Simulation summary

r2SCAN+U+rVV10 predicts that CrF5 (space group Pbcm) has a Cr phonon band center of 398 1/cm and a F phonon band center of 335 1/cm.